First-principles data

W2Ru3Ir3 intermetallic (Amm2) / PET-OMAD-S (machine-learned potential) / Hill shear modulus: 178.4 GPa / E_VRH: 454.9 GPa / VRH Poisson's ratio: 0.275 / speed of sound (longitudinal, polycrystalline): 5.587 km s⁻¹ / transverse wave speed cT in a polycrystalline solid: 3.114 km s⁻¹ / θD from elastic constants: 427.6 K